Calculated properties

## amorphous HfO<sub>2</sub> with 6.7 OH per 100 Å² of surface, reaction GaCl3 → GaCl2* + Cl* at a full inhibitor layer of aniline (bound by aniline + OH* → C6H6N* + H2O; 4.2 per nm²), simulation cell cross-section 1.19 nm²
r2SCAN+rVV10 results
remark: not checked against measurements; from a constrained structure, not a true saddle; one patch of a glass that a learned potential made; the constraint may raise the top
transition-state energy (relative to the separated reactants): -0.11 eV
activation barrier (from the adsorbed state): 1.03 eV
shift of the transition-state energy by the inhibitor (inhibited less uninhibited surface, each at its best site): 1.64 eV

## bare TiN(100), reaction [C6H6N]* + AlHMe2 → Me* + [C6H6N]AlHMe* (AlHMe2 = hydridodimethylaluminium) at a full inhibitor layer of aniline (bound by aniline → C6H6N* + ½ H2; 4.5 per nm²), less one molecule per cell,, 1.78 nm² cell, gas at 10 Pa
transition-state theory on optB88-vdW//r2SCAN+rVV10 results
remark: not checked against measurements; a lower path may exist; from a constrained structure, not a true saddle; in the adsorbed product the ligand only bridges to the surface; its electronic state is in doubt; the product can fall back, so it assumes a further step that takes 1 s; the top may be a constrained point on the way into the layer; the top of the way in, as none of the reaction's own was located; with estimated vibrations
log10 of the net rate per site in s⁻¹, ignoring competing reactions (150 °C): -7.6
log10 of the net rate per site in s⁻¹, ignoring competing reactions (250 °C): -6.2
log10 of the net rate per site in s⁻¹, ignoring competing reactions (350 °C): -5.8

## methylated amorphous SiO2 (a model of SiOCH), with 2.8 Si-CH3 and 1.4 OH per nm², carrying the product of Mo(CO)6 → Mo(CO)5* + CO, H2 adsorbed, simulation cell cross-section 1.45 nm²
r2SCAN+rVV10 results
remark: one patch of a glass that a learned potential made; the slab may have a lower form
harmonic entropy of adsorption (250 °C, 1 bar): -67 J/(mol K)